Calculated properties

Task: estimate the HSE12 result for W incorporated on the Sc sublattice in Sc<sub>2</sub>Pd<sub>5</sub>Al (#55) (1/8 substitution).
Answer: near-Fermi-level density of states (DOS, window half-width ≈ 0.4 eV) 0.431 states/eV per atom

Task: estimate the DFT-PBEsol result for Sr<sub>6</sub>Cu<sub>5</sub>AgZn<sub>6</sub> (#174).
Answer: near-Fermi-level density of states (DOS, window half-width ≈ 0.4 eV) 0.591 states/eV per atom and frequency of the highest optical mode at Γ in the computed cell 167.9 cm^-1

Q: What does DFT-r2SCAN give for a neutral vacancy on the Ag sublattice (site 5 of 5) in Ag<sub>9</sub>Cu (#47) (periodic cell with 40 atoms)?
A: The near-Fermi-level density of states (DOS, window half-width ≈ 0.4 eV) is 0.255 states/eV per atom.

Task: estimate the WC result for Mg incorporated on the Ta sublattice in CuAl2-type Ta<sub>2</sub>Ni (1/16 substitution).
Answer: near-Fermi-level density of states (DOS, window half-width ≈ 0.4 eV) 0.921 states/eV per atom

Q: What does r2SCAN+SOC give for Ca2Au2PSb (P3m1) (remark: doubtful)?
A: The near-Fermi-level density of states (DOS, window half-width ≈ 0.4 eV) is 0.242 states/eV per atom.

Q: What does HSE12 give for CrSi2-type niobium digermanide?
A: The near-Fermi-level density of states (DOS, window half-width ≈ 0.4 eV) is 0.266 states/eV per atom.

Task: estimate the DFT-PBEsol result for Se substituting for P (site 2 of 2) in NaLiFe2P2 (P4mm) (1 in 8) (remark: doubtful).
Answer: near-Fermi-level density of states (DOS, window half-width ≈ 0.4 eV) 0.484 states/eV per atom

Q: What does DFT-HSE06 give for Mg incorporated on the Bi sublattice (5-fold site) in UBi<sub>2</sub> (uranium dibismuthide) (#129) (25% Mg substitution) (remark: not the ground state)?
A: The near-Fermi-level density of states (DOS, window half-width ≈ 0.4 eV) is 0.569 states/eV per atom, the spin polarization near the Fermi level is 51.62 %, the net spin magnetic moment per cell is 5.98 Bohr magnetons and the maximum atom-resolved spin moment is 2.801 Bohr magnetons.

Task: estimate the SOGGA result for a neutral vacancy on the In sublattice in La<sub>3</sub>RhPt<sub>2</sub>In<sub>3</sub> (#157) (periodic cell with 27 atoms).
Answer: near-Fermi-level density of states (DOS, window half-width ≈ 0.4 eV) 0.731 states/eV per atom

Q: What does SCAN+rVV10 give for Cu<sub>11</sub>Sb<sub>3</sub> (#6)?
A: The near-Fermi-level density of states (DOS, window half-width ≈ 0.4 eV) is 0.228 states/eV per atom.

Task: estimate the AM05 result for Ni substituting for Co in MgLaCoAl2 (P4/mmm) (1 in 8).
Answer: near-Fermi-level density of states (DOS, window half-width ≈ 0.4 eV) 0.434 states/eV per atom

Q: What does DFT (LDA) give for AlB2-type ZrB2 (P6/mmm)?
A: The near-Fermi-level density of states (DOS, window half-width ≈ 0.4 eV) is 0.095 states/eV per atom.

Task: estimate the DFT-PBEsol result for Sr incorporated on the Ba sublattice in BaSn<sub>2</sub>Ge<sub>2</sub> (#139) (1/5 substitution).
Answer: near-Fermi-level density of states (DOS, window half-width ≈ 0.4 eV) 0.384 states/eV per atom

Q: What does DFT (LDA) give for Ca incorporated on the Mg sublattice in Ba<sub>5</sub>Mg<sub>4</sub>Au<sub>4</sub> (#2) (1/8 substitution)?
A: The near-Fermi-level density of states (DOS, window half-width ≈ 0.4 eV) is 0.744 states/eV per atom.

Q: What does SOGGA give for omega-tungsten diboride?
A: The near-Fermi-level density of states (DOS, window half-width ≈ 0.4 eV) is 0.262 states/eV per atom.

Q: What does rVV10 give for As incorporated on the Se sublattice (site 4 of 4) in TaW<sub>3</sub>Se<sub>8</sub> (#44) (1/16 substitution)?
A: The near-Fermi-level density of states (DOS, window half-width ≈ 0.4 eV) is 0.339 states/eV per atom.